Task: estimate the DFT-PBEsol result for Sb substituting for Cr (8-fold site) in Mo4Cr3 [I4/mmm] (1 in 15).
Answer: density of states within about 0.4 eV of the Fermi energy 0.815 states/eV per atom

Task: estimate the DFT-HSE06 result for Si incorporated on the C sublattice (site 1 of 2) in Hf$_8$C$_3$N$_4$ [C2/m] (1 in 6).
Answer: density of states within about 0.4 eV of the Fermi energy 0.198 states/eV per atom

Task: estimate the DFT-r2SCAN result for Ag incorporated on the Ir sublattice (site 1 of 2) in Zr$_2$MnIr$_2$CuAl$_2$ [P$\bar{4}$m2] (1 in 8) (remark: doubtful: the average over energy may be far from the value at the Fermi level itself, and can even change the other way).
Answer: density of states within about 0.4 eV of the Fermi energy 0.434 states/eV per atom

Task: estimate the DFT-HSE06 result for Ca2MgCu4 [I4/mcm].
Answer: density of states within about 0.4 eV of the Fermi energy 0.381 states/eV per atom

Q: What does DFT-HSE06 give for Co incorporated on the Cu sublattice (site 1 of 2) in enargite-type Cu$_3$SbS$_4$ (1 in 12)?
A: The density of states within about 0.4 eV of the Fermi energy is 0.087 states/eV per atom.

Q: What does LAK give for Mg incorporated on the Mo sublattice (6-fold site) in Mo$_3$B$_2$ [P4/mbm] (8.33% Mg)?
A: The density of states within about 0.4 eV of the Fermi energy is 0.417 states/eV per atom.

Task: estimate the DFT-HSE06 result for Mg$_6$Ir [Cmcm].
Answer: density of states within about 0.4 eV of the Fermi energy 0.376 states/eV per atom

Q: What does MS-B86bl give for a neutral Pd antisite on the Ti site in Ti$_2$PdSi$_2$ [P4/mbm] (30-atom cell) (remark: doubtful: the average over energy may be far from the value at the Fermi level itself, and can even change the other way)?
A: The density of states within about 0.4 eV of the Fermi energy is 0.556 states/eV per atom.